Computed values

Formula & System & Functional & Mean Born effective charge of Ge [e] & Mean Born effective charge of Zr [e] & Mean Born effective charge of Sn [e] & Mean Born effective charge of O [e] \\
\hline
polar orthorhombic (Pca21) ZrO2 with Ge on 6.25% of the cation sites and Sn on 6.25% of the cation sites & stress-free, one quasi-random Zr28Ge2Sn2O64 cell & r²SCAN+rVV10 & 4.46 & 5.35 & 4.53 & -2.62 \\